hexagonal Mo2Mn3Si (P63/mmc, #194) / DFT-r2SCAN / largest atomic moment 2.45 μB / magnetisation 0.00 T / size of the spin polarisation at Fermi level 0.0 % / lead of parallel spins over the best other order -52 meV per magnetic atom
monoclinic Ba2EuI4Cl2 (Cc, #9) / DFT-PBE / formation energy -2.0 eV per atom
orthorhombic K2CuVSe4 (Fddd, #70) / DFT-PBE / net magnetic moment 0.0 μB per atom
hexagonal LiSrAs (P-6m2, #187) / DFT-HSE06 / theoretical least direct gap 1.50 eV